[r2SCAN+rVV10, averaged at 300 K] GaSbSe (P3m1): ⟨m_h*⟩ = 0.34 m_e